First-principles data

| crystal | case | theory | TS distance between the B and C atoms that become bonded [angstrom] | TS distance between the H and C atoms that become bonded [angstrom] | transition-state interatomic distance of the B–H bond broken in the reaction [angstrom] | lower bound on the imaginary mode frequency at the first-order saddle point [1/cm] |
|---|---|---|---|---|---|---|
| otherwise H-terminated diamond (110) surface | reaction BH3(g) → BH2* + H* (dissociative adsorption) at two bonded surface atoms (bare C and bare C), 1.07 nm² slab cell | r2SCAN+rVV10 | 1.70 | 1.99 | 1.29 | 352 |